First-principles data

Within PBE, CoNiAl2 in P4/mmm is found to have an atomic volume of 11.9 Å3/atom.